Task: estimate the MACE-MPA-0 (machine-learned potential) result for a neutral selenium interstitial in Li4SSe in P4/mmm (relative to the pure elements, supercell of 48 atoms).
Answer: E_form 1.60 eV

Task: estimate the rev-vdW-DF2 result for Al3Cu3NbTa in P4mm.
Answer: DOS near E_F (about ±0.4 eV) 0.546 states/eV per atom